DFT results

When an In atom (with a share of the trapped electrons; neighbours O at 2.16, 2.19, 2.20 and 2.30 Å; nearest metal In at 2.77 Å; 4.82 Å from the defect) at interstitial H (charge -1; as a hydroxyl; nearest metals In at 2.4 Å, In at 2.5 Å, In at 2.5 Å, In at 2.6 Å and Ga at 3.0 Å) in a-InGaO (In:Ga = 2:1) is calculated with LAK on r2SCAN geometries (remark: such values missed their lab check, which had only other elements; a learned potential made the glass; metals trap two of the electrons, and in HSE06 such forms are almost never as stable as charge +1; includes a lasting rearrangement of the glass), the C_Q (e²qQ/h) of ¹¹⁵In is 129 MHz and the EFG asymmetry parameter η is 0.16.
We ran LAK on r2SCAN geometries on an In atom (bonded to 5 O; to 6 O without the defect; 2.63 Å from the defect) at an O vacancy holding two H (charge 0; as two H on metals; the missing O was bonded to 4 In; nearest metals In at 1.9 Å, In at 2.1 Å, In at 2.4 Å, In at 2.6 Å and In at 3.4 Å) in a-InZnO (In:Zn = 2:1) (remark: such values missed their lab check, which had only other elements; a learned potential made the glass; the sign means little, as η is near 1) and found that its C_Q (e²qQ/h) of ¹¹⁵In is 198 MHz.